1. AgIn2BiSe2 (space group I-4m2, tetragonal): PET-MAD-S 1.6 (machine-learned potential) heat of formation -0.32 eV per atom